First-principles data

* orthorhombic Bi2SiO5 (space group Cmc21): r2SCAN, averaged at 300 K mean hole mass 1.57 mₑ
* TiWTc2 (space group Fm-3m): phonons alone in PBEsol, at 300 K mean free path of electrons at 300 K 29.9 nm
* PdZnBi2O6 (space group P21/c): DFT-PBEsol (remark: without LO-TO splitting) highest zone-center phonon frequency 564 cm-1
* In2AsP (space group P3m1): DFT-r2SCAN mean electron effective mass 0.07 m_e